DFT results

At the HSEsol level, a neutral V_Br center in CuFeCl3Br in P1, #1 (calculated in a cell of 24 atoms) shows a calculated gap between filled and empty levels of 1.043 eV, a net spin moment of the cell of 1 μB and a largest spin moment on one atom of 3.950 μB.
At the SCAN+rVV10 level, an In_Cd center (site 1 of 5) in Cd5ZnS5Te in P3m1, #156 (1/20 substitution) shows a calculated gap between filled and empty levels of 0.000 eV.
At the r2SCAN level, In substituting for Hf in HfSnO4 in Pmn21 (1 in 4) shows a calculated gap between filled and empty levels of 0.000 eV.
According to HISS, Li substituting for Ge in Ge2N2O in Cm (1 in 12) has a calculated gap between filled and empty levels of 2.848 eV, a net spin moment of the cell of 3 μB and a largest spin moment on one atom of 0.713 μB.